Computed values

missing oxygen atom in the amorphous Ga2O3 network; r²SCAN (remark: a learned potential made the glass; not checked against measurements); std. dev. over samples of the long-range hopping barrier from the deepest site, charge +2: 0.24 eV
O-site vacancy in amorphous quaternary In–Ga–Zn–O, In:Ga:Zn = 4:2:3; DD-PBE0 (remark: a learned potential made the glass; not checked against measurements); std. dev. over samples of the long-range hopping barrier from the deepest site, charge +2: 0.19 eV
interstitial H in amorphous In-Ga-Zn oxide (In:Ga:Zn = 10:1:1); HSE06 (relaxed in HSE06) (remark: a learned potential made the glass; the activation energy is too high, to judge by measurements); std. dev. over samples of the long-range hopping barrier from the deepest site, charge +1: 0.17 eV
an O vacancy in amorphous InGaZnO4 (cooled at 270 K/ps); DD-PBE0 (remark: a learned potential made the glass; not checked against measurements); std. dev. over samples of the long-range hopping barrier from the deepest site, charge +2: 0.32 eV
an O vacancy in amorphous Ga-Zn oxide (Ga:Zn = 1:1); HISS (remark: a learned potential made the glass; not checked against measurements); std. dev. over samples of the long-range hopping barrier from the deepest site, charge +2: 0.29 eV
H interstitial in amorphous In-Zn-O (In:Zn = 1:3); HISS (remark: a learned potential made the glass; the activation energy is too high, to judge by measurements); std. dev. over samples of the long-range hopping barrier from the deepest site, charge +1: 0.14 eV
H interstitial in amorphous Ga-Zn-O (Ga:Zn = 1:5); HSE06 (relaxed in HSE06) (remark: a learned potential made the glass; the activation energy is too high, to judge by measurements); std. dev. over samples of the long-range hopping barrier from the deepest site, charge +1: 0.18 eV
an O vacancy in amorphous In-Ga-Zn oxide (In:Ga:Zn = 5:1:6); r²SCAN (remark: a learned potential made the glass; not checked against measurements); std. dev. over samples of the long-range hopping barrier from the deepest site, charge +2: 0.21 eV
an O vacancy in amorphous In-Ga-Zn oxide (In:Ga:Zn = 3:2:1); r²SCAN (remark: a learned potential made the glass; not checked against measurements); std. dev. over samples of the long-range hopping barrier from the deepest site, charge +2: 0.15 eV
O-site vacancy in amorphous quaternary In–Ga–Zn–O, In:Ga:Zn = 2:3:1; HISS (remark: a learned potential made the glass; not checked against measurements); std. dev. over samples of the long-range hopping barrier from the deepest site, charge +2: 0.34 eV
H interstitial in amorphous Ga-Zn-O (Ga:Zn = 5:1); r²SCAN (remark: a learned potential made the glass; the activation energy is too high, to judge by measurements); std. dev. over samples of the long-range hopping barrier from the deepest site, charge +1: 0.29 eV
O-site vacancy in 2:1 In:Ga amorphous oxide (cation atomic ratio); HISS (remark: a learned potential made the glass; not checked against measurements); std. dev. over samples of the long-range hopping barrier from the deepest site, charge +2: 0.25 eV